## LaAlSeS (space group Pm, no. 6), (001) in-plane biaxial strain of -0.8%
HISS results
cell volume per atom: 23.4 Å3/atom